{"compound": "aqueous Si-O scission with OH⁻ as the etching species (Si(OH)2F-OSiH3 cluster for SiO2)", "system": "2 additional explicit water molecules, 1 M etchant, associative mechanism", "method": "ωB97M-V/SMD//B3LYP-D4", "remark": "this method missed its lab check", "gas-phase electronic part of the Gibbs energy barrier at 25 °C [kJ/mol]": 32.4, "continuum solvation part of the Gibbs energy barrier at 25 °C [kJ/mol]": 15.0, "zero-point part of the Gibbs energy barrier at 25 °C [kJ/mol]": -0.7, "thermal enthalpy part of the Gibbs energy barrier at 25 °C [kJ/mol]": -5.5, "entropic (-TΔS) part of the Gibbs energy barrier at 25 °C [kJ/mol]": 14.7}
{"compound": "Ni2Al3", "space_group": "#164", "system": "C at a vacancy trap on the Al sublattice, lowest-energy Al site, C coordinated by 4 Ni and 1 Al", "method": "RPBE on rescaled r2SCAN geometries", "remark": "not checked against measurements", "binding energy of interstitial C to the vacancy (positive if they attract, without zero-point energy) [eV]": 1.20, "binding energy of interstitial C to the vacancy (positive if they attract, with zero-point energy from r2SCAN) [eV]": 1.25}
{"compound": "CHCHCHCHCCHC* + O* → CCHCHCHCCHC* + OH* on Ni(111)", "method": "RPBE//rev-vdW-DF2", "remark": "not checked against measurements", "reaction energy (each species adsorbed separately) [eV]": 0.09}
{"compound": "the gas-phase dissociative electron attachment e⁻ + Sb(iPr)Cl2 → SbCl2⁻ + iPr", "method": "r2SCAN-D4//ωB97X-D3(BJ)", "remark": "not checked against measurements; a ground state's spin is unsure", "thermochemical threshold energy at 0 K [eV]": 0.30}